Q: What does PBEsol+D3(BJ) give for Na5Li3O4 (P-43m)?
A: The average volume per atom is 11.6 Å³/atom.

Task: estimate the PBE result for a neutral W interstitial in TiWC (P3m1) (27-atom cell, from the pure elements).
Answer: energy of formation 7.51 eV

Q: What does vdW-DF2 give for selenium monosulfide(001) surface (P4/mmm, tetragonal) (11.0 Å film)?
A: The work function Φ is 5.35 eV.

Task: estimate the PBEsol result for the (11-20) surface of ScGaZnO4 (R3m) (6.5 Å film).
Answer: calculated VBM–CBM gap 2.70 eV

Q: What does PBE+D3(BJ) give for an ultrathin sheet of Ga3SeS2 (C2/m, monoclinic) (3 layers)?
A: The ionization potential (IP) is 5.59 eV.

Q: What does r²SCAN give for the P_i^× defect in Ga6PAs2Sb3 (Pm, monoclinic) (24-atom cell) (remark: doubtful)?
A: The net magnetic moment of the simulation cell (spin only) is 0.292 Bohr magnetons and the maximum local spin moment is 0.069 Bohr magnetons.

Task: estimate the SevenNet-0+D3(BJ) (machine-learned potential) result for an ultrathin sheet of HfZrSn2S8 (Pm, monoclinic) (2 layers).
Answer: cleavage energy Ecl 0.36 J m⁻²

Task: estimate the PBEsol result for the (110) surface of tetragonal SiS2 (I-42d) (6.0 Å film) (remark: doubtful: it includes the strain energy of another functional's geometry).
Answer: specific surface energy 0.67 J m⁻²